Computed values

* Si$_2$TiZr [P2$_1$/m, no. 11], (100) slab, 10.3 Å slab: DFT (LDA) work function φ 3.9 eV
* Ni, (001) slab, 21.1 Å slab: DFT-PBEsol (remark: doubtful) electronic density of states at the Fermi level N(E$_F$) 1.841 states/eV per atom